First-principles data

## orthorhombic Sb2Se3 (Pnma), vanadium (V, which isn't a vacancy) on Sb's site, on the 4c site with 5 Se neighbours at a mean 2.84 Å
r²SCAN+rVV10 results
r$_{min}$(V–Se), charge state q = +2: 2.23 angstrom
distance of the V atom from the lattice site, charge +2: 0.71 angstrom
r$_{min}$(V–Se), charge state q = +1: 2.26 angstrom
distance of the V atom from the lattice site, charge +1: 0.73 angstrom
r$_{min}$(V–Se), charge state q = 0: 2.39 angstrom
distance of the V atom from the lattice site, charge 0: 0.49 angstrom